* CaTlSbBr6 (P312): r²SCAN+SOC average electron effective mass 0.86 mₑ
* Al8NP7 (P-4m2): r2SCAN average electron effective mass 0.30 mₑ
* SrPbO$_2$ (Pmmn): r2SCAN (remark: doubtful) average electron effective mass 0.90 mₑ
* Si$_2$Sb$_2$Te$_5$Se (P1): r²SCAN+D3(BJ) average electron effective mass 0.15 mₑ